First-principles data

1. Cu5FeSc6O13 (copper iron scandium oxide) [P-6m2, #187]: HSE06 crystallographic density Dx 4.52 g/cc, E_hull (compound itself excluded from the hull) 7 meV atom⁻¹
2. RhVS4 [P41]: r2SCAN+rVV10 crystallographic density Dx 4.44 g/cc, E_hull (compound itself excluded from the hull) 56 meV atom⁻¹, atomization energy per atom 4.63 eV/atom
3. SrNi2Si (strontium nickel silicide) [Pmmn, #59]: r2SCAN crystallographic density Dx 5.28 g/cc, atomization energy per atom 4.45 eV/atom, DOS at the Fermi level 0.335 per eV per atom
4. Ba2Ti2Te5 (barium titanium telluride) [P2_1/m, #11]: r2SCAN crystallographic density Dx 5.33 g/cc, E_hull (compound itself excluded from the hull) 113 meV atom⁻¹, atomization energy per atom 4.06 eV/atom
5. Ge2Nb2O9 [C2/c, #15], NSP calculation: r2SCAN+rVV10 crystallographic density Dx 5.77 g/cc, atomization energy per atom 6.05 eV/atom
6. In7Ge3 (indium germanide) [P-3, #147]: r2SCAN crystallographic density Dx 6.64 g/cc, atomization energy per atom 2.81 eV/atom, DOS at the Fermi level 0.32 per eV per atom
7. CdFe2SnO6 (cadmium iron tin oxide) [Pbcm, #57]: r2SCAN+U crystallographic density Dx 6.14 g/cc, E_hull (compound itself excluded from the hull) 27 meV atom⁻¹
8. AlRhO3 (aluminum rhodium oxide) [C2/m, #12]: r2SCAN+U crystallographic density Dx 5.60 g/cc
9. Mn2Al [Fd-3m]: PBEsol crystallographic density Dx 6.45 g/cc, E_hull (compound itself excluded from the hull) 187 meV atom⁻¹, DOS at the Fermi level 1.01 per eV per atom
10. S2Si [P2_1/c, #14], NSP calculation: r2SCAN+rVV10 crystallographic density Dx 2.23 g/cc, atomization energy per atom 4.41 eV/atom [experiment: S2Si (Ibam): density = 2020 kg/m³ (298 K), cohesive energy = 4.21 eV per atom (heats of formation)]
11. ScTiSbO6 [P321]: r2SCAN+rVV10 crystallographic density Dx 5.25 g/cc, atomization energy per atom 6.03 eV/atom
12. Ga5RuO4 (gallium ruthenium oxide) [C2/m, #12]: r2SCAN crystallographic density Dx 7.07 g/cc, E_hull (compound itself excluded from the hull) 80 meV atom⁻¹, DOS at the Fermi level 0.05 per eV per atom